Calculated properties

Compound; Space group; Method; Average Bader charge of Ca [e]; Average Bader charge of O [e]
CaO2 (calcium oxide); C2/c; r2SCAN meta-GGA; 1.59; -0.80